formula & space group & system & theory & result \\
\hline
LiLaSn2O6 & R3 & - & PBEsol & lowest optical phonon at the zone centre (negative if imaginary) 87.15 cm⁻¹; mean electronic relative permittivity 4.644; long-wavelength refractive index (mean over directions) 2.155; birefringence (extraordinary less ordinary index) -0.038 \\
AgAuCl4 & C2/c & +1% biaxial strain in the (001) plane & rVV10 & lowest optical phonon at the zone centre (negative if imaginary) 27.81 cm⁻¹ \\
Nb$_5$Ru & P4/mmm & uniaxial [100] strain of +1.6% & HSE06 & lowest optical phonon at the zone centre (negative if imaginary) 81.20 cm⁻¹ \\
ordered Zn$_{0.75}$Cd$_{0.25}$Te & Amm2 & - & HSE06 & lowest optical phonon at the zone centre (negative if imaginary) 15.95 cm⁻¹ \\
MgHg$_2$S$_3$ & Cmc2$_1$ & - & PBEsol & lowest optical phonon at the zone centre (negative if imaginary) 26.96 cm⁻¹ \\
HfIr$_2$Ga & I4/mmm & -2.4% (001) biaxial strain & r2SCAN & lowest optical phonon at the zone centre (negative if imaginary) 122.7 cm⁻¹ \\
B19 WIr & - & - & LDA & lowest optical phonon at the zone centre (negative if imaginary) 102.3 cm⁻¹ \\
ordered Ba$_{0.5}$Sr$_{0.5}$PtGe$_3$ & Amm2 & [001] axis strained by -1.5%, remaining dimensions unchanged & PET-MAD-S 1.6 (machine-learned potential) & lowest optical phonon at the zone centre (negative if imaginary) 68.64 cm⁻¹ \\
Ba$_2$SnPbO$_6$ & C2/m & uniaxial [100] strain of +2% & HSE06 & lowest optical phonon at the zone centre (negative if imaginary) -33.16 cm⁻¹ \\
BiSbO$_4$ & Cmc2$_1$ & - & MACE-MPA-0+D3(BJ) (machine-learned potential) & lowest optical phonon at the zone centre (negative if imaginary) 62.01 cm⁻¹ \\
Y$_2$CuZnSb$_2$O$_2$ & P$\bar{4}$m2 & - & r2SCAN & lowest optical phonon at the zone centre (negative if imaginary) 55.86 cm⁻¹ \\
orthorhombic Cu$_2$GeSe$_3$ & - & - & PET-MAD-S 1.6 (machine-learned potential) & lowest optical phonon at the zone centre (negative if imaginary) 55.58 cm⁻¹ \\